| compound | case | functional | remark | shortest bond length Ni-Si [Å] | longest bond length Ni-Si [Å] | bond length Ni-Ta (to the adsorbate) [Å] |
|---|---|---|---|---|---|---|
| clean NiSi(010) slab (Miller indices referred to the Pnma cell with b shortest) | surface Ni atom (bonded to 5 Si, and to Ta of the adsorbate; level with the adsorbate-free surface's top heavy atom) beside reacted Ta(NMe2)5 (split into C8H24N4Ta (on Ni and Si) and C2H6N (on Ni and Si)), surface coverage 0.44 nm⁻² | r²SCAN+rVV10 | the thin slab distorts; the surface is metastable, as it has a lower form; other products may be lower | 2.30 | 2.59 | 2.80 |